When bcc Mo symmetric tilt Σ9 (221)/[1-10] GB with Sn solute (area per solute atom of 0.89 nm²) is calculated with RPBE (remark: the same calculation in r2SCAN missed its lab check), the segregation energy at the most stable site, relative to a substitutional site in bulk Mo (negative = favorable segregation) is -1.17 eV.